First-principles data

When SrBe3O4 (P-62c) is calculated with r2SCAN, the mean atoms-in-molecules (AIM) charge on Sr is 1.62 e, the mean atoms-in-molecules (AIM) charge on Be is 1.75 e and the mean atoms-in-molecules (AIM) charge on O is -1.72 e.
When SrLa2YIr (P4/mmm) is calculated with r2SCAN, the mean atoms-in-molecules (AIM) charge on Sr is 0.90 e, the mean atoms-in-molecules (AIM) charge on La is 0.66 e, the mean atoms-in-molecules (AIM) charge on Y is 0.63 e and the mean atoms-in-molecules (AIM) charge on Ir is -2.82 e.
We ran r²SCAN+rVV10 on C8H14N4OS (P-1) and found that its mean atoms-in-molecules (AIM) charge on C is 0.36 e, its mean atoms-in-molecules (AIM) charge on H is 0.09 e, its mean atoms-in-molecules (AIM) charge on O is -1.22 e, its mean atoms-in-molecules (AIM) charge on N is -0.79 e and its mean atoms-in-molecules (AIM) charge on S is 0.23 e.
When PrNi12B6 (Cmc2_1) is calculated with r2SCAN, the mean atoms-in-molecules (AIM) charge on Pr is 1.73 e, the mean atoms-in-molecules (AIM) charge on Ni is 0.00 e and the mean atoms-in-molecules (AIM) charge on B is -0.29 e.
We ran r2SCAN on Pd2AlBi (P4/mmm) and found that its mean atoms-in-molecules (AIM) charge on Pd is -1.05 e, its mean atoms-in-molecules (AIM) charge on Al is 1.86 e and its mean atoms-in-molecules (AIM) charge on Bi is 0.23 e.
We ran r2SCAN on Li4PtSiO6 (C2) and found that its mean atoms-in-molecules (AIM) charge on Li is 0.90 e, its mean atoms-in-molecules (AIM) charge on Pt is 1.50 e, its mean atoms-in-molecules (AIM) charge on Si is 3.29 e and its mean atoms-in-molecules (AIM) charge on O is -1.40 e.
We ran r2SCAN on Mn4AlSiC2 (P-6m2) and found that its mean atoms-in-molecules (AIM) charge on Mn is 0.65 e, its mean atoms-in-molecules (AIM) charge on Al is 0.39 e, its mean atoms-in-molecules (AIM) charge on Si is -0.36 e and its mean atoms-in-molecules (AIM) charge on C is -1.32 e.
When CuPtCl4 (C2/c) is calculated with r²SCAN+U+rVV10, the mean atoms-in-molecules (AIM) charge on Cu is 1.00 e, the mean atoms-in-molecules (AIM) charge on Pt is 0.65 e and the mean atoms-in-molecules (AIM) charge on Cl is -0.41 e.